freestanding (110)-oriented tetragonal ZrO<sub>2</sub> (P42/nmc) thin film with a thickness of 5 cation layers, symmetry-restricted bare slab, Miller indices for a 3.6 × 3.6 × 5.2 Å cell; r2SCAN+rVV10 (remark: not checked against measurements; keeps its phase only while its symmetry is held; the k-mesh can miss a band edge); E<sub>vac</sub> − E<sub>VBM</sub> averaged over both surfaces: 7.40 eV; average electron affinity (EA) of the top and bottom surfaces: 3.84 eV; calculated band gap (counting any surface states): 3.56 eV
freestanding (110)-oriented tetragonal Hf<sub>0.5</sub>Zr<sub>0.5</sub>O<sub>2</sub> (P42/nmc) thin film with a thickness of 6 cation layers, indices based on a 3.6 × 3.6 × 5.2 Å unit cell, layered Hf/Zr ordering, 4 adsorbed H<sub>2</sub>O per face, 26 Å² surface cell; r2SCAN+rVV10 (remark: not checked against measurements; some molecules are loosely bound and turn easily; sensitive to the arrangement of H; the k-mesh can miss a band edge); E<sub>vac</sub> − E<sub>VBM</sub> averaged over both surfaces: 6.55 eV; average electron affinity (EA) of the top and bottom surfaces: 1.75 eV; calculated band gap (counting any surface states): 4.81 eV
a free-standing (112) film of 6 cation layers cut from tetragonal (P42/nmc) HfO2, indexed on a 3.6 × 3.6 × 5.2 Å cell, bare, held to its symmetry; one-shot HSE06 on r2SCAN+rVV10 orbitals and geometries (remark: not checked against measurements; keeps its phase only while its symmetry is held; the k-mesh can miss a band edge); E<sub>vac</sub> − E<sub>VBM</sub> averaged over both surfaces: 6.26 eV; average electron affinity (EA) of the top and bottom surfaces: 1.26 eV; calculated band gap (counting any surface states): 5.01 eV